Q: What does r2SCAN give for Sc2OH4 [R3m, no. 160]?
A: The mass per unit volume is 3.17 g/cm3, the formation energy ΔE_cp relative to the most competing phases is 80 meV per atom and the crystal binding energy relative to isolated atoms is 4.19 eV atom⁻¹.

Q: What does r2SCAN give for Ca3RuCu2 [I41/amd, no. 141]?
A: The mass per unit volume is 3.23 g/cm3, the formation energy ΔE_cp relative to the most competing phases is 238 meV per atom, the crystal binding energy relative to isolated atoms is 3.23 eV atom⁻¹ and the DOS at the Fermi level is 0.35 per eV per atom.